Computed values

compound, space group, method, electron effective mass [electron masses]
AlTiO3 (aluminum titanium oxide), "P1, no. 1", r²SCAN+U, 3.80
Sr10(PO4)6S, P-3, r²SCAN, 0.91
TlRu(PO4)2, R-3, r²SCAN, 2.90
SrCu4Sn intermetallic, "F-43m, no. 216", r²SCAN, 0.16
RbSb(SO4)2, "R32, no. 155", r²SCAN, 8.70
CsCuCdS2 (cesium copper cadmium sulfide), "Cmme, no. 67", r²SCAN+rVV10, 0.43
CuInPuS3 (copper indium plutonium sulfide), "Cmcm, no. 63", r²SCAN, 9.00
LaAg2SbSe4, "Imma, no. 74", r²SCAN+rVV10, 0.23
Tl2Se2O5, "P1, no. 1", r²SCAN, 1.20
NaLa2AgSe4 (sodium lanthanum silver selenide), "P2/m, no. 10", r²SCAN+rVV10, 0.74
LiFe3O4 (lithium iron oxide), "P-1, no. 2", r²SCAN+U, 7.20
CsRb2CaBr5 (cesium rubidium calcium bromide), "Immm, no. 71", r²SCAN+rVV10, 0.42